Simulation summary

Q: What does HSEsol give for a neutral Zn-on-Sc antisite (13-fold site) in tetragonal ZnSc2Y [P4mm, No. 99] (supercell of 32 atoms)?
A: The density of states within about 0.4 eV of the Fermi energy is 0.947 states/eV per atom.

Q: What does r2SCAN give for CuVO3 [Im-3] (remark: doubtful: the average over energy may be far from the value at the Fermi level itself, and can even change the other way)?
A: The density of states within about 0.4 eV of the Fermi energy is 0.505 states/eV per atom.

Task: estimate the PBEsol result for a vanadium atom occupying a Cr lattice site in cubic Ir3Cr [Pm-3m, No. 221] (site fraction 1/8).
Answer: density of states within about 0.4 eV of the Fermi energy 0.759 states/eV per atom, DOS spin polarization near EF 35.14 %, total spin moment per cell 8.536 μB and largest atomic spin magnetic moment 1.673 μB

Q: What does r2SCAN+rVV10+SOC give for Pt8Sb [I4/mmm]?
A: The density of states within about 0.4 eV of the Fermi energy is 0.895 states/eV per atom.

Task: estimate the r2SCAN result for a neutral Ti vacancy (14-fold site) in tetragonal PtTi3O [I4/mcm, No. 140] (supercell of 40 atoms).
Answer: density of states within about 0.4 eV of the Fermi energy 0.805 states/eV per atom

Q: What does r2SCAN give for a Na atom occupying a Sr lattice site in trigonal Pd2LaSrAs2 [P-3m1, No. 164] (site fraction 1/4) (remark: doubtful)?
A: The density of states within about 0.4 eV of the Fermi energy is 0.325 states/eV per atom.

Task: estimate the r2SCAN result for a Mo atom occupying a Ta lattice site (site 1 of 2) in tetragonal NbTa2TiC4 [P4mm, No. 99] (site fraction 1/8).
Answer: density of states within about 0.4 eV of the Fermi energy 0.311 states/eV per atom

Q: What does r2SCAN+SOC give for a S atom occupying an O lattice site (site 3 of 3) in monoclinic Ba6O5F [C2/m, No. 12] (site fraction 1/15)?
A: The density of states within about 0.4 eV of the Fermi energy is 0.190 states/eV per atom.

Q: What does PBEsol give for a Sn atom occupying a Mg lattice site in rhombohedral In3MgCa4 [R-3m, No. 166] (site fraction 1/4)?
A: The density of states within about 0.4 eV of the Fermi energy is 0.492 states/eV per atom.

Q: What does BEEF-vdW give for monoclinic NiCoCa4O6 [C2/m, No. 12]?
A: The density of states within about 0.4 eV of the Fermi energy is 0.340 states/eV per atom, the DOS spin polarization near EF is -57.63 % and the largest atomic spin magnetic moment is 1.122 μB.

Task: estimate the SCAN result for P substituting for Ge (next to 1 Ge and 3 Sn) in Sn5Ge7 [P3] (1 in 21).
Answer: density of states within about 0.4 eV of the Fermi energy 0.188 states/eV per atom

Q: What does r2SCAN give for orthorhombic PdRh5Y6 [Cmmm, No. 65]?
A: The density of states within about 0.4 eV of the Fermi energy is 0.475 states/eV per atom.